crystal; symmetry; system; theory; computed minimum vertical band gap [eV]
SnGeSi2O8; Cmmm; +0.8% biaxial strain in the (001) plane; SCAN; 2.677